With r²SCAN+rVV10, we obtain for Pca2₁ HfO2 with 3.12% Ba on cation sites, compensated by vacancies on 1.56% of O sites ((111) film at +2% biaxial strain, one quasi-random Hf31BaO63 cell, single domain, axis 1 the long one and 3 along the polarization as counted from fluorite) (remark: not checked against measurements) an elastic stiffness C44 of 87 GPa, an elastic stiffness C55 of 71 GPa and an elastic stiffness C66 of 109 GPa. Calculations on polar orthorhombic (Pca21) Hf0.5Zr0.5O2 with Al on 6.25% of the cation sites and compensating vacancies on 1.56% of the O sites ((001) film at 0% biaxial strain, one quasi-random Hf15Zr15Al2O63 cell, single domain, axis 1 the long one and 3 along the polarization as counted from fluorite) with r²SCAN+rVV10 (remark: not checked against measurements) yield an elastic stiffness C44 of 71 GPa, an elastic stiffness C55 of 59 GPa and an elastic stiffness C66 of 102 GPa. With DFT (LDA), we obtain for polar orthorhombic (Pca21) Hf0.5Zr0.5O2 with Sc on 6.25% of the cation sites and compensating vacancies on 1.56% of the O sites ((001) film at +3% biaxial strain, one quasi-random Hf15Zr15Sc2O63 cell, single domain, axis 1 the long one and 3 along the polarization as counted from fluorite) (remark: not checked against measurements) an elastic stiffness C44 of 79 GPa, an elastic stiffness C55 of 66 GPa and an elastic stiffness C66 of 95 GPa. With DFT (LDA), we obtain for polar Pca2₁ orthorhombic HfO2 ((111) film at +3% biaxial strain, single domain, axis 1 the long one and 3 along the polarization as counted from fluorite) (remark: not checked against measurements) an elastic stiffness C44 of 85 GPa, an elastic stiffness C55 of 68 GPa and an elastic stiffness C66 of 114 GPa. Calculations on Pca2₁ Hf0.5Zr0.5O2 with 3.12% Be on cation sites, compensated by vacancies on 1.56% of O sites (stress-free, one quasi-random Zr16Hf15BeO63 cell, single domain, axis 1 the long one and 3 along the polarization as counted from fluorite) with r²SCAN+rVV10 (remark: not checked against measurements) yield an elastic stiffness C44 of 86 GPa, an elastic stiffness C55 of 81 GPa and an elastic stiffness C66 of 117 GPa. With DFT-HSE06, we obtain for polar orthorhombic (Pca21) HfO2 with Al on 12.5% of the cation sites and F on 6.25% of the anion sites (stress-free, one quasi-random Hf28Al4O60F4 cell, single domain, axis 1 the long one and 3 along the polarization as counted from fluorite) (remark: not checked against measurements; a more distorted form of the stress-free polar phase is lower) an elastic stiffness C44 of 82 GPa, an elastic stiffness C55 of 35 GPa and an elastic stiffness C66 of 94 GPa. With DFT (LDA), we obtain for polar orthorhombic ZrO2 (space group Pca2_1) with 12.5% of the cations replaced by Y and 12.5% by Ta (stress-free, one quasi-random Zr24Y4Ta4O64 cell, single domain, axis 1 the long one and 3 along the polarization as counted from fluorite) (remark: not checked against measurements) an elastic stiffness C44 of 84 GPa, an elastic stiffness C55 of 88 GPa and an elastic stiffness C66 of 125 GPa. Calculations on polar orthorhombic (Pca21) ZrO2 with Sc on 6.25% of the cation sites and compensating vacancies on 1.56% of the O sites ((111) film at -1% biaxial strain, one quasi-random Zr30Sc2O63 cell, single domain, axis 1 the long one and 3 along the polarization as counted from fluorite) with DFT-r2SCAN (remark: not checked against measurements) yield an elastic stiffness C44 of 81 GPa, an elastic stiffness C55 of 82 GPa and an elastic stiffness C66 of 116 GPa. With DFT-PBEsol, we obtain for ZrO2 (Pca2₁) doped with Ge at 6.25% of the cation sublattice ((001) film at +2% biaxial strain, one quasi-random Zr30Ge2O64 cell, single domain, axis 1 the long one and 3 along the polarization as counted from fluorite) (remark: not checked against measurements) an elastic stiffness C44 of 71 GPa, an elastic stiffness C55 of 30 GPa and an elastic stiffness C66 of 70 GPa. Calculations on polar orthorhombic (Pca21) Hf0.5Zr0.5O2 with Ga on 6.25% of the cation sites and compensating vacancies on 1.56% of the O sites ((001) film at -2% biaxial strain, one quasi-random Hf15Zr15Ga2O63 cell, single domain, axis 1 the long one and 3 along the polarization as counted from fluorite) with DFT-r2SCAN (remark: not checked against measurements) yield an elastic stiffness C44 of 78 GPa, an elastic stiffness C55 of 78 GPa and an elastic stiffness C66 of 123 GPa. Calculations on Pca2₁ Hf0.5Zr0.5O2 with 12.5% Er on cation sites, compensated by vacancies on 3.12% of O sites (stress-free, one quasi-random Hf14Zr14Er4O62 cell, single domain, axis 1 the long one and 3 along the polarization as counted from fluorite) with DFT-r2SCAN (remark: not checked against measurements) yield an elastic stiffness C44 of 74 GPa, an elastic stiffness C55 of 59 GPa and an elastic stiffness C66 of 97 GPa. Calculations on polar orthorhombic Hf0.5Zr0.5O2 (space group Pca2_1) with 6.25% of the cations replaced by La and 6.25% by Ta ((001) film at -2% biaxial strain, one quasi-random Hf14Zr14La2Ta2O64 cell, single domain, axis 1 the long one and 3 along the polarization as counted from fluorite) with r²SCAN+rVV10 (remark: not checked against measurements) yield an elastic stiffness C44 of 90 GPa, an elastic stiffness C55 of 95 GPa and an elastic stiffness C66 of 141 GPa. Calculations on polar orthorhombic (Pca21) HfO2 with Y on 6.25% of the cation sites and compensating vacancies on 1.56% of the O sites ((111) film at +3% biaxial strain, one quasi-random Hf30Y2O63 cell, single domain, axis 1 the long one and 3 along the polarization as counted from fluorite) with r²SCAN+rVV10 (remark: not checked against measurements) yield an elastic stiffness C44 of 78 GPa, an elastic stiffness C55 of 29 GPa and an elastic stiffness C66 of 85 GPa. With DFT (LDA), we obtain for Pca2₁ Hf0.5Zr0.5O2 with 3.12% Ba on cation sites, compensated by vacancies on 1.56% of O sites ((001) film at +2% biaxial strain, one quasi-random Zr16Hf15BaO63 cell, single domain, axis 1 the long one and 3 along the polarization as counted from fluorite) (remark: not checked against measurements) an elastic stiffness C44 of 84 GPa, an elastic stiffness C55 of 76 GPa and an elastic stiffness C66 of 104 GPa. With DFT (LDA), we obtain for polar orthorhombic (Pca21) ZrO2 with Be on 6.25% of the cation sites and compensating vacancies on 3.12% of the O sites (stress-free, one quasi-random Zr30Be2O62 cell, single domain, axis 1 the long one and 3 along the polarization as counted from fluorite) (remark: not checked against measurements) an elastic stiffness C44 of 70 GPa, an elastic stiffness C55 of 76 GPa and an elastic stiffness C66 of 106 GPa. With r²SCAN+rVV10, we obtain for polar orthorhombic (Pca21) HfO2 with Ti on 12.5% of the cation sites ((001) film at +2% biaxial strain, one quasi-random Hf28Ti4O64 cell, single domain, axis 1 the long one and 3 along the polarization as counted from fluorite) (remark: not checked against measurements) an elastic stiffness C44 of 84 GPa, an elastic stiffness C55 of 42 GPa and an elastic stiffness C66 of 99 GPa. With DFT-r2SCAN, we obtain for polar orthorhombic ZrO2 (space group Pca2_1) with 3.12% of the cations replaced by Ba and 6.25% by Nb (stress-free, one quasi-random Zr29Nb2BaO64 cell, single domain, axis 1 the long one and 3 along the polarization as counted from fluorite) (remark: not checked against measurements) an elastic stiffness C44 of 79 GPa, an elastic stiffness C55 of 75 GPa and an elastic stiffness C66 of 110 GPa. With DFT-r2SCAN, we obtain for Hf0.5Zr0.5O2 (Pca2₁) doped with Sn at 6.25% of the cation sublattice ((001) film at +2% biaxial strain, one quasi-random Hf15Zr15Sn2O64 cell, single domain, axis 1 the long one and 3 along the polarization as counted from fluorite) (remark: not checked against measurements) an elastic stiffness C44 of 84 GPa, an elastic stiffness C55 of 49 GPa and an elastic stiffness C66 of 94 GPa. Calculations on Pca2₁ ZrO2 with 6.25% La on cation sites, compensated by vacancies on 1.56% of O sites ((001) film at -2% biaxial strain, one quasi-random Zr30La2O63 cell, single domain, axis 1 the long one and 3 along the polarization as counted from fluorite) with DFT-PBEsol (remark: not checked against measurements) yield an elastic stiffness C44 of 78 GPa, an elastic stiffness C55 of 80 GPa and an elastic stiffness C66 of 117 GPa. With DFT-HSE06, we obtain for polar orthorhombic (Pca21) ZrO2 with uncompensated vacancies on 1.56% of the O sites (stress-free, Zr32O63 cell, single domain, axis 1 the long one and 3 along the polarization as counted from fluorite) (remark: not checked against measurements) an elastic stiffness C44 of 89 GPa, an elastic stiffness C55 of 83 GPa and an elastic stiffness C66 of 123 GPa. With DFT-r2SCAN, we obtain for the polar o-phase of Hf0.5Zr0.5O2 (Pca2_1) with Sn substituting 6.25% of the cations and 3.12% of the O sites left vacant without charge compensation (stress-free, one quasi-random Hf15Zr15Sn2O62 cell, single domain, axis 1 the long one and 3 along the polarization as counted from fluorite) (remark: not checked against measurements) an elastic stiffness C44 of 82 GPa, an elastic stiffness C55 of 79 GPa and an elastic stiffness C66 of 106 GPa. Calculations on Pca2₁ ZrO2 with 6.25% Mg on cation sites, compensated by vacancies on 3.12% of O sites (stress-free, one quasi-random Zr30Mg2O62 cell, single domain, axis 1 the long one and 3 along the polarization as counted from fluorite) with DFT-PBEsol (remark: not checked against measurements) yield an elastic stiffness C44 of 63 GPa, an elastic stiffness C55 of 64 GPa and an elastic stiffness C66 of 87 GPa. With DFT (LDA), we obtain for vacancy-compensated, anion-doped Pca2₁ ZrO2 with N on 3.12% of anion sites and 1.56% of O sites empty ((001) film at +2% biaxial strain, Zr32O61N2 cell, single domain, axis 1 the long one and 3 along the polarization as counted from fluorite) (remark: not checked against measurements) an elastic stiffness C44 of 79 GPa, an elastic stiffness C55 of 76 GPa and an elastic stiffness C66 of 102 GPa. Calculations on Pca2₁ HfO2 with 6.25% Al on cation sites, compensated by vacancies on 1.56% of O sites (stress-free, one quasi-random Hf30Al2O63 cell, single domain, axis 1 the long one and 3 along the polarization as counted from fluorite) with r²SCAN+rVV10 (remark: not checked against measurements) yield an elastic stiffness C44 of 75 GPa, an elastic stiffness C55 of 62 GPa and an elastic stiffness C66 of 108 GPa.